Q: What does DFT-r2SCAN give for O-site As (As_O) (site 2 of 2) in trirutile-type MgTa2O6 (1/24 substitution)?
A: The total magnetic moment per cell is 1 μ_B and the maximum atom-resolved spin moment is 0.420 μ_B.